DFT results

Task: estimate the PBE result for TiCo2Be in #225.
Answer: average band velocity magnitude at E_F 3.152 10⁵ m/s, isotropic shear modulus μ (Hill approximation) 104.0 GPa, polycrystalline Young's modulus (Hill) 264.1 GPa, elastic constant C11 323.1 GPa, elastic constant C12 125.5 GPa and elastic constant C44 107.6 GPa

Task: estimate the PBEsol result for Al3As2Sb in Imm2 (+2% biaxial strain in the (001) plane) (remark: doubtful).
Answer: mean clamped-ion dielectric constant 10.81

Q: What does PET-OMAD-S+D3(BJ) (machine-learned potential) give for ordered Sr0.75Ca0.25Se in #65 (-1.6% biaxial strain in the (001) plane)?
A: The E_strain is 4.432 meV per atom and the direction-averaged in-plane stress σ_ip (positive for tension) is -1.657 GPa.

Task: estimate the PBEsol result for MnRu4 in #166 (on the lattice of MnFe4).
Answer: average nearest-neighbor distance 2.365 Å and ⟨d⟩ from the Ru site to its 12 NNs 2.425 Å

Q: What does rigid-ion Morse (force field) give for karrooite (MgTi2O5) in #63 (+4.5% shear strain between [010] and [001])?
A: The E_strain is 4.760 meV per atom and the stress in shear is 2.936 GPa.

As measured, unstrained BaTiO3 (Pm-3m) has a band gap of 3.41 eV (thermal gap from high-temperature equilibrium conductivity (above 600 C), conductivity minimum vs PO2).
Q: What does HSEsol give for BaTiO3 in #221 (on the lattice of PbTiO3)?
A: The theoretical minimum direct band gap is 3.187 eV.

Q: What does PBEsol give for HgZn2SeTe2 in #156 (-1.2% biaxial strain in the (0001) plane)?
A: The out-of-plane strain normal to (0001) is 0.879 %.

Task: estimate the PBEsol result for Nd2Li3Ag in R-3m (+2% uniaxial strain along [0001]).
Answer: uniaxial stress (+ tensile, − compressive) 0.971 GPa